Crystal	Space group	Case	Functional	Remark	Result
Al2O3/4H-SiC(0001) interface	-	O atom (bonded to 3 Al at 1.78 to 2.08 Å; 1.9 Å from the defect's centre; 2.5 Å into the amorphous Al2O3 from the interface at the C face (000-1) of 4H-SiC) at an O vacancy (charge +2; 2.1 Å into the amorphous Al2O3 from the interface at the C face (000-1) of 4H-SiC) in a stack	PBEsol ΔSCF on HSE06 geometries	atoms' shifts narrowly missed their lab check; one small model of the interface; includes a wider rearrangement of the stack	ΔE_B(O 1s) referenced to the average line position inside the a-Al2O3 layer without the defect 0.18 eV; ΔE_init(O 1s) relative to the mean binding energy inside defect-free a-Al2O3 0.73 eV; O 1s binding energy shift arising from final-state effects, relative to the average line inside the amorphous Al2O3 in the absence of the defect -0.55 eV
uncoated rutile-phase GeO2(110)	-	ordered monolayer of the sulfonic acid C12H26O3S (R-SO3H → RSO3* + H*, R = dodecyl, H* on a surface anion)	optB88-vdW on rev-vdW-DF2 geometries	this kind of calculation missed its lab check; sensitive to the slab's thickness; at one density or more, not every molecule is bonded to the surface	surface density that minimises the energy per adsorbed molecule (2.8, 3.74 and 4.2 compared) 2.80 molecules/nm²
bare monoclinic ZrO2(-111)	-	surface Zr atom (bonded to 6 O and H; 1.4 Å below the adsorbate-free surface's top heavy atom) beside intact adsorbed SiH2(NHtBu)2, coverage 0.75 per nm²	r2SCAN ΔSCF on r2SCAN+rVV10 geometries	its lab check passed, but had no case like this; less sure for a transition metal in a compound	Zr 3d5/2 binding energy shift relative to the substrate peak 0.00 eV; Zr 3d5/2 BE shift from the substrate line (initial-state part only) -0.01 eV; final-state (screening) contribution to the Zr 3d5/2 binding energy shift from the substrate line 0.01 eV
transition state of the gas-phase protolysis Hf(N(CH3)2)4 + (CH3)2NNH2 → Hf(CH3N(CH3)NH)(N(CH3)2)3 + HN(CH3)2	-	singlet PES	ωB97X-D3(BJ)	-	bond-forming H···N distance 1.35 angstrom; Mayer bond order of the developing hydrogen–nitrogen bond 0.39
CuAl2	I4/mcm	Rh randomly substituted for Cu, c = 11.9/100 per lattice site, or 36% relative to Cu sites only	PBEsol	-	typical nearest-neighbour Rh–Rh separation 3.74 angstrom; typical interatomic distance from rhodium to the closest copper atom 2.49 angstrom; typical interatomic distance from rhodium to the closest aluminum atom 2.52 angstrom; typical nearest-neighbour Cu–Cu separation 2.39 angstrom; typical interatomic distance from copper to the closest aluminum atom 2.53 angstrom; typical nearest-neighbour Al–Al separation 2.75 angstrom
RuSi	Pm-3m	La diffusion via vacancies, substitutional on the Ru site, paired with V_Ru	r2SCAN	this method missed its lab check; an upper bound	E_a for diffusion at constant c_v 2.05 eV
a-InZnO (In:Zn = 5:1)	-	O atom (bonded to 3 In and 1 Zn; 3.97 Å from the defect) at an O vacancy with one H 3.7 Å away (charge -1; as H on metal; the missing O was bonded to 3 In; the metals nearest to the vacant site are In at 1.9 Å, In at 2.0 Å, In at 2.4 Å, In at 2.7 Å and Zn at 4.0 Å)	LAK on r2SCAN geometries	such values missed their lab check; a learned potential made the glass; the structure isn't a minimum in HSE06; it may ionize in a larger cell; metals trap two of the electrons, and in HSE06 such forms are almost never as stable as charge +1; the sign means little, as η is near 1	C_Q(¹⁷O) -1.57 MHz
W2C	P-31m	Os impurity, chemical potentials bounded by the elemental phases or spontaneous vacancy formation, competing compounds not considered	RPBE on r2SCAN geometries	not checked against measurements	activation energy for interstitial diffusion at equilibrium under W-rich conditions, referenced to the most stable site 5.43 eV; activation energy for interstitial diffusion at equilibrium under C-rich conditions, referenced to the most stable site 5.48 eV
anatase TiO2	I41/amd	Ti-site Co (Co_Ti), charge -1, spin 2, about Cs symmetry, nucleus: Co with 6 O at 1.88 to 2.09 Å, part of the defect and with the most spin	HSE06	transition-metal guests' couplings missed their lab check; the orbital term is left out, and may be large	⁵⁹Co principal A value of smallest magnitude -68.7 MHz; principal component of A(⁵⁹Co) with intermediate magnitude -211 MHz; ⁵⁹Co principal hyperfine coupling constant of largest magnitude -214 MHz; core contribution to the ⁵⁹Co Fermi-contact hyperfine constant -208 MHz
aqueous cleavage of the Ge-Ge bond of Ge(OH)2-Ge on an edge of a ten-atom cage cut from germanium and capped with H, as on a (100) face (a cluster model of germanium) by HF2⁻	-	adduct-free direct alternative to the lowest reaction path identified, at 1 M etchant with 3 more explicit waters	ωB97M-V/C-PCM//B3LYP-D4	this method missed its lab check; ωB97M-V's barriers for Ge and SiGe are far above those from measured etch rates	Gibbs free energy barrier at 25 °C (largest rise from the reactants or any preceding minimum) 112.4 kJ mol⁻¹
zinc blende ZnS	-	S-site P (P_S), overall spin moment 1 μB when the defect charge is 0, 0 μB when it is -1	r2SCAN	from an extrapolated curve; such values missed their lab check	relaxation energy in charge state 0, from the equilibrium geometry of charge state -1 0.24 eV; Huang–Rhys factor on the q = 0 potential energy surface, starting from the q = -1 structure 11
bare bixbyite In2O3(111)	-	Cl atom (in Cl3Si; bonded to Si; Cl-Si 2.01 Å; one of 2 alike) of reacted SiCl4 (split into Cl3Si (on O) and Cl (on In)), coverage 0.56 per nm²	HSE06 ΔSCF on r2SCAN+rVV10 geometries	not checked against measurements; other products may be lower	E_B(Cl 2p3/2) − E_B(Cl 2p3/2, Cl bonded to Si in SiCl4 gas) -1.01 eV
HfSiO4/Si(001) stack	-	O vacancy (charge 0; 2.8 Å into the amorphous HfSiO4 from the interface; nearest its centre are O at 1.2 Å, Hf at 2.0 Å and O at 2.7 Å) in a stack	PBEsol on HSE06 geometries	atoms' shifts narrowly missed their lab check; one small model of the interface; includes a wider rearrangement of the stack; atoms move off their sites	defect-induced initial-state O 1s CLS of a single atom at 3.1 Å from the centre of the defect 0.01 eV; defect-induced initial-state Si 2p CLS of a single atom at 3.3 Å from the centre of the defect 0.00 eV; defect-induced initial-state Si 2p CLS of a single atom at 3.4 Å from the centre of the defect -0.91 eV; defect-induced initial-state O 1s CLS of a single atom at 3.4 Å from the centre of the defect -0.42 eV; defect-induced initial-state O 1s CLS of a single atom at 3.5 Å from the centre of the defect -0.30 eV; defect-induced initial-state Si 2p CLS of a single atom at 3.5 Å from the centre of the defect -0.30 eV
clean Si(001)-2×1, strained by −3.0% in its plane	-	reaction In (second layer) + Si (top layer) → In (top layer) + Si (second layer) (direct exchange between the top two layers; the two bonded atoms swap places directly, with no adatom or vacancy to help), 2.22 nm² cell	RPBE//r2SCAN+rVV10	not checked against measurements; the surface rearranged as it relaxed	ΔE_rxn -0.89 eV
wurtzite AlN	P63mc	Ga on Al's site next to Mg on Al's site, charge 0, spin 1/2, about Cs symmetry, nucleus: N with 2 Al at 1.90 Å, 1 Ga at 1.96 Å and 1 Mg at 2.24 Å, with the most spin	HSE06	-	principal component of A(¹⁴N) with the smallest absolute value -13.2 MHz; ¹⁴N A-tensor eigenvalue of intermediate magnitude -13.7 MHz; A(¹⁴N) principal value (largest in magnitude) 80.6 MHz; core polarisation term of the ¹⁴N isotropic HFCC -31.4 MHz
gaseous SiHCl2OCH2CH3	-	-	ωB97X-D3(BJ)	-	electric dipole magnitude 1.67 D
lone cobalt atom on copper (100) carrying 25% of a monolayer of sulfur	-	-	r2SCAN+rVV10	this method missed its lab check on metal adatoms; the added element's arrangement is assumed	adsorption energy relative to the free atom (negative = bound) -3.796 eV
InGaZnO4:Y (R3m) at a doping concentration of 7.7×10²⁰ cm⁻³ (6.25% of In replaced)	-	ordered uncharged dopants in a crystal with separate gallium and zinc layers, r2SCAN-optimized lattice of the undoped material, spin-orbit effects ignored	LAK on r2SCAN geometries	not checked against measurements	relative conduction band velocity at E_F assuming one electron per dopant (doped over undoped, with the dopant-array band-folding correction) 1.01; unfolded CB spectral weight at E_F assuming 1 e⁻ per dopant 97 %; Y character of the conduction band at the Fermi level corresponding to one electron per dopant 0.4 %; wavefunction weight of the undoped conduction band on the replaced atom, at the nominal Fermi level for one electron per impurity atom 1.8 %
a-SiO2 (4.1 F/nm²)	-	etch step (*O)SiF3 + COF2(g) → *OCOF + SiF4(g) (COF2 breaking the last Si-O back bond; once the site has reacted with 2 HF), initial d(Si-F) = 1.56, 1.57, 1.57 Å and d(Si-O) = 1.60 Å at the reacting Si, 1.60 Å bond broken, cell area 1.45 nm²	r2SCAN+rVV10	one patch of a glass that a learned potential made; one site of one small amorphous model; the surface is metastable, as it has a lower form	ZPE correction to the activation energy from the adsorbed state -0.01 eV; ΔE_ZPE of the transition state vs. separated reactants 0.02 eV; zero-point energy term in the adsorption energy of the pre-reaction complex 0.03 eV; change in zero-point energy from isolated reactants to isolated products 0.01 eV
B1 PbS	-	interstitial Ag atom (Ag_i), using elemental reference phases for the atomic chemical potentials	r2SCAN+rVV10 with HSE06 band edges	a lower state may be missing; not checked against measurements	defect formation enthalpy with the Fermi energy at midgap 1.37 eV; thermodynamically stable charge state at E_F = E_VBM + E_g/2 1 e
gas-phase reaction HfI4 + CH3CH2OH → Hf(CH3CH2O)I3 + HI	-	-	r2SCAN-D4//ωB97X-D3(BJ)	the same calculation in ωB97M-V missed its lab check on activation energies	enthalpy of activation at 298 K (singlet pathway, from separated reactants) -8.9 kJ mol⁻¹
adsorbate-free wurtzite-structure ZnO(10-10)	-	ordered monolayer of the carboxylic acid C12H22O2 (R-COOH → RCOO* + H*, R = undec-10-enyl, H* on a surface anion), 3.98 molecules/nm², 2 per cell	optB88-vdW on rev-vdW-DF2 geometries	not checked against measurements	monolayer formation energy per molecule from the uncoated substrate and the vapor (negative values favorable) -3.34 eV
one selenium atom on free-standing monolayer hexagonal BN with a Stone–Wales defect	-	the relaxed defect's two sides differ, and one is called the upper, at its deepest site	r2SCAN+rVV10	bonds of the sheet break open; new bonds form within the sheet; a lower site may be missing; the atom heals the defect	height above the sheet's mid-plane -2.16 angstrom; Bader net charge Q_Se -0.20 e; local magnetic moment of Se (PAW sphere) 0.00 μ_B; distance from the guest Se to the nearest N atom in the sheet 2.04 angstrom; maximal single-atom displacement in the host sheet 1.06 angstrom; total magnetic moment 0.00 μ_B
In-Ga-Zn oxide (amorphous, 5:1:6 metal atomic ratio)	-	Zn atom (neighbours O at 1.97, 1.97, 1.98 and 2.01 Å; nearest metal Zn at 2.84 Å; 2.41 Å from the defect) at interstitial H (charge +1; as a hydroxyl; nearest metals Zn at 2.4 Å, In at 2.5 Å, In at 2.6 Å, In at 2.7 Å and In at 3.0 Å)	r2SCAN ΔSCF	not checked against measurements; a learned potential made the glass; the structure isn't a minimum in HSE06; without the cell's charged background, about 0.2 eV higher per unit of positive charge	Zn 2p XPS binding energy shift vs. the mean over Zn atoms in the defect-free film 0.25 eV
adatom of tungsten on the C11b WSi2(101) surface with silicon as the topmost layer	-	non-reconstructed surface, lowest-γ termination	RPBE	the same calculation in r2SCAN missed its lab check on pure metals' adatoms; uses lower magnetic states in which it wasn't relaxed; this ideal face wouldn't be stable in equilibrium	migration barrier parallel to [010] 0.87 eV
HCHO adsorbed on Rh(100)	-	-	rev-vdW-DF2	-	minimum adsorbate–surface C–Rh distance 2.10 angstrom; minimum adsorbate–surface H–Rh distance 1.86 angstrom; minimum adsorbate–surface O–Rh distance 2.11 angstrom; max. C-H bond length (adsorbate) 1.18 angstrom; C-O bond length of the adsorbed species 1.38 angstrom
polar Pca2_1 Hf0.5Zr0.5O2(001) slab between the Ta faces of two TaN(111) electrodes shorted together	-	8 cation planes thick, ordered alloy, rock-salt TaN strained to fit the film, abrupt single-domain model, polarization counted from cubic fluorite, with 1 O removed for each outermost cation at its top interface	TASK on r2SCAN+rVV10 geometries	not checked against measurements; an electrode reconstructed; such voltages were far off in lab checks, mostly with the wrong sign	built-in potential V_bi (n-type Schottky barrier at the top electrode minus that at the bottom, at D = 0) -0.48 V
NH2/NH-terminated β-Si3N4(0001) (6.0 and 6.0 nm⁻², respectively)	-	reaction N-SiBr3* + NH3 → N-SiBr2(NH2)* + HBr (co-reactant's ligand exchange; following N-H* + SiBr4 → N-SiBr3* + HBr; the grafted Si is bonded to one NH of the surface), periodic cell with a 1.50 nm² cross section	transition-state theory on HSE06-D3(BJ)//r2SCAN+rVV10 with a CCSD(T) cluster correction	r2SCAN+rVV10 missed its lab check on barriers; the products lie above the transition state	log10 of the pseudo-first-order rate constant (s⁻¹) for reaction of a free site with the gas at 1 Torr and 100 °C -1.7; log10 of the pseudo-first-order rate constant (s⁻¹) for reaction of a free site with the gas at 1 Torr and 200 °C -0.8; log10 of the pseudo-first-order rate constant (s⁻¹) for reaction of a free site with the gas at 1 Torr and 300 °C -0.3; log10 of the pseudo-first-order rate constant (s⁻¹) for reaction of a free site with the gas at 1 Torr and 400 °C 0.2; log10 surface reaction rate constant (s⁻¹, from the adsorbed state, 100 °C) 7.2; log10 surface reaction rate constant (s⁻¹, from the adsorbed state, 200 °C) 8.6
Ni(CH2CHCH)Cp adsorbed on Al-terminated NiAl(100)	-	-	rev-vdW-DF2	this method missed its lab check	E_f [reference phases: Ni(s), CH4(g), H2(g)] 6.25 eV
bare Al(111)	-	ordered monolayer of the amine C4H11N (R-NH2 → RNH2*, R = butyl), 4.84 molecules per nm², 1 per cell	rev-vdW-DF2	this kind of calculation missed its lab check	monolayer thickness (top atom of the uncoated surface to top atom of the molecules, excluding H) 6.7 angstrom
a free-standing (111) film of 6 cation layers cut from monoclinic (P21/c) ZrO2	-	bare, doped with 1 Si for Zr per 49 Å² cell, dopants in the outermost cation layer	one-shot HSE06 on r2SCAN+rVV10 orbitals and geometries	not checked against measurements; the k-mesh can miss a band edge	ionization potential (IP) at the face nearest the dopants 7.97 eV; IP (far surface) 7.64 eV; EA (surface nearest the dopants) 2.79 eV; electron affinity E_ea of the film face away from the dopants 2.46 eV; calculated electronic band gap (counting any surface states) 5.18 eV
In-Ga-Zn oxide (amorphous, 4:1:1 metal atomic ratio)	-	Ga atom (neighbours O at 1.91, 1.94, 2.01 and 2.08 Å; H at 1.55 Å; nearest metal In at 3.04 Å; 1.55 Å from the defect) at interstitial H (charge -1; as H on metal; nearest metals Ga at 1.6 Å, In at 2.8 Å, In at 3.1 Å, In at 3.3 Å and Ga at 3.3 Å)	LAK on r2SCAN geometries	such values missed their lab check; a learned potential made the glass; usually not the lowest form at this charge	⁷¹Ga C_Q -37.0 MHz; quadrupolar asymmetry 0.40